Ti₃MoNi₂ [No. 123], (1 1 0)-oriented surface, 6.6 Å film; HSE; density of states within about 0.2 eV of the Fermi level: 0.671 states/eV per atom
Sr2PdNiAs4 [Amm2], (110) surface, 7.8 Å film; r²SCAN; work function: 3.70 eV
AsS [C2/m], neutral S vacancy, 36-atom cell, As-rich; HSE06+D3(BJ) (remark: doubtful: it includes the strain energy of another functional's geometry); formation energy: 2.08 eV
Sr₂P [No. 166]; GGA-PBEsol; formation energy: -0.86 eV per atom
SrCaZnP₂ [No. 36], (1 0 0)-oriented surface, 8.2 Å film; GGA-PBEsol; surface energy: 1.08 J/m²
Y₂Cu₂Ga [No. 71], (1 0 0)-oriented surface, 8.2 Å film; HSE; work function: 3.54 eV
RuCuAl₄ [No. 123], (1 0 1)-oriented surface, 13.4 Å film; GGA-PBEsol; work function: 4.33 eV
Pb₅S₂SeTe₂ [No. 12], (0 1 0)-oriented surface, 4.4 Å film; r²SCAN; electron affinity: 3.18 eV
Mn₂CoAl [No. 216], lithium on the cobalt site (Li_{Co}), 1 in 8; r²SCAN; lattice constant a: 5.960 Å; mean distance from the doped site to its 8 nearest neighbours: 2.645 Å; change in volume per atom: 2.644 %
Ca3Ag2F8 [P2/m], (001) surface, 9.6 Å film; HSE03+SOC; calculated smallest direct gap: 4.144 eV
CaY2Ag6 [P6/mmm], (10-10) surface, 21.0 Å film; r²SCAN; density of states within about 0.2 eV of the Fermi level: 0.649 states/eV per atom
rhombohedral BaTiO3 [R3m], Pb substituting for Ti, 1 in 7; LDA (remark: doubtful: it includes the strain energy of another functional's geometry); substitution energy: 7.37 eV